DFT results

Compound & Case & Functional & Remark & E$_{max}$(covered) − E$_{max}$(clean) along the proposed path, each referenced to the gas [eV] \\
\hline
reaction Sc(MeCp)3* → Sc(MeCp)2* + (MeCp)* on Al/Sc-terminated Al3Sc(111) precovered with 6.9 H per nm² & supercell area of 2.03 nm² & RPBE//rev-vdW-DF2 & the barrier may be too high, as the path starts above the reactants' lowest state; the surface itself rearranges; the search may have missed a lower arrangement of the layer; no saddle was found on the path; the clean surface's value is doubtful & -0.37 \\
surface reaction RuF₅* → RuF₄* + F* on CsCl-type RuSi (110), Ru/Si-terminated, carrying 10.3 F per nm² beforehand & simulation cell of 0.97 nm² in the surface plane & RPBE//rev-vdW-DF2 & the layer has a lower arrangement that the search missed; the surface itself rearranges; counts from the reactant's rearranged layer; the top may be too high, as its layer is in a higher form than the reactant's; the search may have missed a lower arrangement of the layer; may include a further rebuilding of the surface; the layer is metastable; no saddle was found on the path & 0.51 \\
elementary step RhF$_{4}$* → RhF$_{3}$* + F* on RhAl(110) (Al/Rh termination, C precoverage 7.9 nm⁻²) & supercell area of 1.01 nm² & rev-vdW-DF2 & this method missed its lab check on clean surfaces' barriers; the layer has a lower arrangement that the search missed; the surface itself rearranges; counts from the reactant's rearranged layer; may include a further rebuilding of the surface; the layer is metastable; no saddle was found on the path; further bonds break past the saddle & -2.87 \\